Q: What does rigid-ion Morse (force field) give for Co3Al2GeO8 in Imm2, orthorhombic (-2.25% strain applied along the [100] axis)?
A: The E(ε) − E(0) is 3.470 meV atom⁻¹ and the σ_uniaxial (tensile > 0) is -5.105 GPa.

Q: What does DFT (PBE) give for Ge3Si2C3 in Amm2, orthorhombic?
A: The V/N is 14.7 Å^3/atom.

Task: estimate the PET-OMat-S (machine-learned potential) result for Hf3ScTi4Si8 in Pm, monoclinic.
Answer: frequency of the lowest Γ-point optical mode (negative values denote imaginary frequencies) 95.82 cm^-1

Q: What does rVV10 give for rocksalt InN in Fm-3m, cubic (remark: doubtful)?
A: The D(E) averaged from about 0.2 eV below to about 0.2 eV above EF is 0.036 states/eV per atom.

Q: What does DFT (LDA) give for Al4P2AsSb in Pmm2, orthorhombic?
A: The conduction-band effective mass is 0.27 mₑ.

Task: estimate the rev-vdW-DF2 result for SnGeSSe in Pmc21 (+0.5% uniaxial strain along [001]).
Answer: E(ε) − E(0) 0.075 meV atom⁻¹ and σ_uniaxial (tensile > 0) 0.290 GPa

Q: What does GFN1-xTB (tight binding) give for wurtzite BeSe?
A: The V/N is 17.0 Å^3/atom.

Task: estimate the DFT (r2SCAN) result for La5YO9 in R3, rhombohedral (remark: doubtful).
Answer: directional harmonic mean hole mass ⟨1/mh*⟩⁻¹ 2.207 mₑ

Task: estimate the DFT (r2SCAN) result for MgAl in Fd-3m, cubic.
Answer: D(E) averaged from about 0.2 eV below to about 0.2 eV above EF 0.410 states/eV per atom and average electron speed at the Fermi level 10.49 10⁵ m/s

Task: estimate the DFT (PBEsol) result for Sc2Pt8GaSb in R3m (at 12 GPa).
Answer: D(E) averaged from about 0.4 eV below to about 0.4 eV above EF 0.453 states/eV per atom

Q: What does DFT (r2SCAN) give for Ge2SSe3 in C2, monoclinic (under biaxial strain of +2.4% in the (001) plane, other dimensions fixed)?
A: The conduction-band effective mass is 1.39 mₑ.

Q: What does DFT (PBE) give for NaBr in Fm-3m, cubic (using the NaCl cell parameters)?
A: The conduction-band effective mass is 0.30 mₑ.

Q: What does DFT (LDA) give for W2Mo3 in C2/m, monoclinic (-1% strain applied along the [001] axis)?
A: The computed band-gap energy is 0.00 eV.

Q: What does DFT (PBE) give for Ti2NbN3 in P-3m1, trigonal ((0001) plane strained biaxially by -1.2%)?
A: The computed band-gap energy is 0.00 eV.

Q: What does DFT (PBEsol) give for WMoS4 in Pm, monoclinic ((001) plane strained biaxially by -2.4%)?
A: The D(E) averaged from about 0.4 eV below to about 0.4 eV above EF is 0.294 states/eV per atom.

Task: estimate the DFT (r2SCAN) result for orthorhombic Ba2LaCu3O7 (10 GPa).
Answer: V/N 12.9 Å^3/atom